Simulation summary

compound	system	method	remark	removal energy (at the easiest site found, with any ligands taken from the surface) [eV]
TiO2-terminated tetragonal SrTiO3(001), initially clean, with 5.0 HBr nm⁻² adsorbed	removal of one surface atom as H2O(g), 1.21 nm² cell	r²SCAN+rVV10	not checked against measurements; a rebuilt layer, which a real surface needn't reach; an upper bound	1.37